Simulation summary

At the r2SCAN level, La3Fe2N6 (I4/mmm) shows a D_calc of 6.87 g cm⁻³.
According to r2SCAN, CuPt3La2As4 (P-4m2, tetragonal) has a D_calc of 10.4 g cm⁻³.
According to r2SCAN, ordered Zn7Ga0.5Al0.5 (P4/mmm, tetragonal) (remark: elastically unstable) has a D_calc of 7.16 g cm⁻³.
According to r2SCAN, RhHgF6 (R-3, rhombohedral) has a D_calc of 6.19 g cm⁻³.
According to r2SCAN, CuSeF (P2/m, monoclinic) has a D_calc of 5.78 g cm⁻³.
At the r2SCAN+U level, UCs2I5Br (Cm, monoclinic) shows a D_calc of 4.72 g cm⁻³.
At the r2SCAN level, AuCo4La8 (C2/m, monoclinic) shows a D_calc of 6.74 g cm⁻³.
At the r2SCAN+rVV10 level, LiYB4H16 (P-42m, tetragonal) shows a D_calc of 1.24 g cm⁻³.